Simulation summary

Crystal & Symmetry & Case & Theory & Remark & Result \\
\hline
HfSSe7Sn3 & P3m1 & neutral Se monovacancy (site 2 of 7), 36-atom supercell, referenced to the pure elements & MACE-MPA-0+D3(BJ) (machine-learned potential) & - & E_f 3.2 eV \\
BeLa3LuS7 & P63 & substitutional P impurity at the S site (site 1 of 3), 1 of 14 replaced & r2SCAN & - & energy of substitution 3.4 eV \\
Sc8C3N & R-3m & neutral H interstitial, 48-atom cell & HSE12s & - & electronic DOS in a window of about ±0.4 eV centered on the Fermi energy 0.365 states/eV per atom \\
Cu8Ga6Ni & R-3 & (10-11)-oriented surface, film 11.0 angstroms in thickness & PBEsol & - & surface energy γ 1.3 J/m^2 \\
GeSb3Zr5 & P63/mcm & substitutional Bi impurity at the Sb site, 1 of 12 replaced & TM & - & electronic DOS in a window of about ±0.4 eV centered on the Fermi energy 0.483 states/eV per atom \\
N6TiZr5 & P-6 & - & MS0 & - & atomic volume 13 Å³ per atom \\
ordered Mg0.25Cd0.25Zn0.5O & Cmmm & substitutional N impurity at the O site (next to 2 Cd, 2 Mg and 2 Zn), 1 of 16 replaced & AM05 & - & total magnetic moment per cell 1 μ_B; highest spin magnetic moment among all atomic sites 0.541 μ_B \\
FInO3Se & P-1 & (001)-oriented surface, film 13.0 angstroms in thickness & r2SCAN & doubtful: it includes the strain energy of another functional's geometry & surface energy γ 0.3 J/m^2 \\
GeO4Ti & I-4m2 & (100)-oriented surface, film 5.6 angstroms in thickness & PBEsol+DMFT & - & largest screened d-shell local moment in the paramagnetic phase 0.000 μ_B; instantaneous d-shell moment (maximum over sites) 1.168 μ_B \\
SbSc5Te4 & I4/m & substitutional Se impurity at the Te site, 1 of 12 replaced & BEEF-vdW & doubtful: it includes the strain energy of another functional's geometry & energy of substitution -1.0 eV \\
AlNi2V & P4/mmm & substitutional Pd impurity at the Ni site, 1 of 16 replaced & HISS & doubtful: the cells may differ in a second way, such as a distortion that only some of them made, so their differences needn't come from the stated change & electronic DOS in a window of about ±0.4 eV centered on the Fermi energy 0.439 states/eV per atom \\
Br6Rb2Re & Fm-3m & - & HISS & not the ground state & highest spin magnetic moment among all atomic sites 2.354 μ_B \\